DFT results

| Compound | Case | Functional | Remark | Result |
|---|---|---|---|---|
| bare Cu(111) | reaction [C6H4N3]* + Ru(tmm)(CO)3 → [C6H4N3]Ru(tmm)(CO)2* + CO (Ru(tmm)(CO)3 = tricarbonyl(trimethylenemethane)ruthenium) at a full inhibitor layer of benzotriazole (bound by benzotriazole → C6H4N3* + ½ H2; 4.7 per nm²), less one molecule per cell,, 1.48 nm² cell | optB88-vdW//r2SCAN+rVV10 | not checked against measurements | saddle-point energy relative to the isolated reactants 1.65 eV; energy barrier with respect to the adsorbed state 2.39 eV; ΔE, separated reactants → adsorbed products 0.67 eV; ΔE, separated reactants → separated products 1.33 eV |
| bare (100) face of TiN | reaction Ru(EtCp)2 → C14H17Ru* + H* (by C-H scission, on the surface's metal atoms; Ru(EtCp)2 = bis(ethylcyclopentadienyl)ruthenium) at a full inhibitor layer of acetylacetone (enol) (bound by Hacac → C5H7O2* + ½ H2; 3.4 per nm²), less one molecule per cell,, 1.78 nm² cell | optB88-vdW//r2SCAN+rVV10 | not checked against measurements; its electronic state is in doubt | saddle-point energy relative to the isolated reactants 1.23 eV; energy barrier with respect to the adsorbed state 2.01 eV; TS energy on the inhibited surface relative to that on the uninhibited surface, each at its best site 1.02 eV |
| hydroxylated ZrO₂(-111) in the monoclinic phase, with 4.5 bridging OH/nm² | reaction O-H* + Hf(NMe2)4 → O-Hf(NMe2)3* + HNMe2 (Hf(NMe2)4 = tetrakis(dimethylamido)hafnium) at a full inhibitor layer of aniline (bound by aniline + OH* → C6H6N* + H2O; 2.3 per nm²), less one molecule per cell,, 1.33 nm² cell | HSE06-D3(BJ)//r2SCAN+rVV10 | not checked against measurements; other bonds change too | saddle-point energy relative to the isolated reactants -2.25 eV; TS energy on the inhibited surface relative to that on the uninhibited surface, each at its best site 0.45 eV; ΔE, separated reactants → adsorbed products -2.31 eV; ΔE, separated reactants → separated products -2.56 eV |
| clean ruthenium (0001) surface | reaction Ru(EtCp)(dmpd) → C14H19Ru* + H* (by C-H scission; Ru(EtCp)(dmpd) = (2,4-dimethylpentadienyl)(ethylcyclopentadienyl)ruthenium) at a full inhibitor layer of trimethoxy(propyl)silane (bound by Si(nPr)(OMe)3 → SiC6H15O3* + ½ H2; 1.9 per nm²), 1.57 nm² cell | optB88-vdW//r2SCAN+rVV10 | not checked against measurements; an unconfirmed saddle | saddle-point energy relative to the isolated reactants 1.10 eV; energy barrier with respect to the adsorbed state 2.02 eV; TS energy on the inhibited surface relative to that on the uninhibited surface, each at its best site 2.15 eV |
| clean tungsten (110) surface | reaction [C5H7O2]* + AlMe2(OiPr) → Me* + [C5H7O2]AlMe(OiPr)* (AlMe2(OiPr) = isopropoxodimethylaluminium) at a full inhibitor layer of acetylacetone (enol) (bound by Hacac → C5H7O2* + ½ H2; 2.7 per nm²), 1.48 nm² cell | rev-vdW-DF2//r2SCAN+rVV10 | not checked against measurements; from a constrained structure, not a true saddle | saddle-point energy relative to the isolated reactants 0.48 eV; energy barrier with respect to the adsorbed state 0.98 eV |
| amorphous SiO₂ film surface with an areal OH density of 4.1/nm² | reaction [C5H8N2]H* + RuO4 → [C5H8N2]ORuO2(OH)* at a full inhibitor layer of 1,3-dimethylimidazol-2-ylidene (bound by IMe + H* → C5H9N2*; 0.7 per nm²), 1.45 nm² cell | rev-vdW-DF2//r2SCAN+rVV10 | not checked against measurements; one patch of a glass that a learned potential made; the slab has a lower form | saddle-point energy relative to the isolated reactants 0.56 eV; energy barrier with respect to the adsorbed state 1.08 eV; ΔE, separated reactants → adsorbed products -1.45 eV |
| amorphous HfO₂ film surface with an areal OH density of 6.7/nm² | reaction O-H* + Hf(MeCp)2Me(OMe) → O-Hf(MeCp)2(OMe)* + CH4 (Hf(MeCp)2Me(OMe) = methoxo(methyl)bis(methylcyclopentadienyl)hafnium) at a full inhibitor layer of aniline (bound by aniline + OH* → C6H6N* + H2O; 4.2 per nm²), less one molecule per cell,, 1.19 nm² cell | r2SCAN+rVV10 | not checked against measurements; a surface atom is drawn up, over an unknown barrier; an unconfirmed saddle; one patch of a glass that a learned potential made | saddle-point energy relative to the isolated reactants 1.58 eV; energy barrier with respect to the adsorbed state 2.49 eV; TS energy on the inhibited surface relative to that on the uninhibited surface, each at its best site 2.20 eV |
| amorphous Si3N4 with 4.3 NH2 and 4.3 NH per nm² | reaction N-H* + MoO2Cl2 → N-MoO2Cl* + HCl at a full inhibitor layer of butanoic acid (bound by nPrCOOH + NH2* → C4H7O2* + NH3; 4.3 per nm²), less one molecule per cell,, 1.16 nm² cell | optB88-vdW//r2SCAN+rVV10 | not checked against measurements; its edge-sharing tetrahedra may be unusually reactive; one patch of a glass that a learned potential made; the slab has a lower form | saddle-point energy relative to the isolated reactants 0.54 eV; energy barrier with respect to the adsorbed state 1.41 eV; ΔE, separated reactants → adsorbed products 0.23 eV; ΔE, separated reactants → separated products 0.53 eV |
| amorphous Al2O3 with 7.2 OH per nm² | reaction O-H* + AlMe3 → O-AlMe2* + CH4 (AlMe3 = trimethylaluminium) at a full inhibitor layer of bis(dimethylamino)dimethylsilane (bound by SiMe2(NMe2)2 + H* → SiC4H12N* + C2H7N; 1.8 per nm²), 1.11 nm² cell | optB88-vdW//r2SCAN+rVV10 | not checked against measurements; one patch of a glass that a learned potential made; the slab has a lower form | saddle-point energy relative to the isolated reactants -0.60 eV; energy barrier with respect to the adsorbed state 1.10 eV; TS energy on the inhibited surface relative to that on the uninhibited surface, each at its best site 0.88 eV; ΔE, separated reactants → adsorbed products -2.66 eV; ΔE, separated reactants → separated products -2.38 eV |
| clean molybdenum (110) surface | reaction Si(nPr)(OMe)3 → SiC5H13O2* + CH2O* + H* (in which further bonds part too; Si(nPr)(OMe)3 = trimethoxy(propyl)silane), 1.12 nm² cell | rev-vdW-DF2//r2SCAN+rVV10 | r2SCAN+rVV10 missed its lab check on barriers | saddle-point energy relative to the isolated reactants -1.36 eV; largest barrier from a minimum on the path itself 0.54 eV |
| Al₃O₃N glass | reaction Al-N + H2O → Al-OH + H-N of one molecule with one Al-N bond, at one 1.87 Å bond picked for a low transition state, with the attacked Al bonded to 3 O and 1 N, and the leaving N to 4 Al at angles of 87°, 116° and 129° to the bond | rev-vdW-DF2 on r2SCAN+rVV10 geometries | barely checked against measurements; a learned potential made the glass; other bonds change too; probably about 0.2 eV too low, to judge by coupled cluster on molecules; the search is unsure in glasses with a metal; the attacked bond doesn't fully break | transition-state energy relative to the gas-phase molecule and pristine glass 0.45 eV |